Simulation summary

With HSE06 on r²SCAN geometries, we obtain for an O atom (neighbours Zn at 1.87 Å (which has 3 O), Zn at 2.02 Å (4 O), In at 2.13 Å (6 O); 2.38 Å from the defect) with the most spin in its sphere at interstitial H (charge 0; as H on metal; nearest metals Zn at 1.7 Å, Zn at 1.8 Å, Ga at 2.6 Å, Ga at 3.3 Å and Zn at 3.3 Å) in amorphous InGaZnO4 of low density (5.53 g/cm³) (remark: a learned potential made the glass; this form is never the stable one in HSE06) a s-orbital spin population in the atom's PAW sphere of 0.007 electrons and a spin-up minus spin-down p occupancy of the atom's PAW sphere of 0.312 electrons.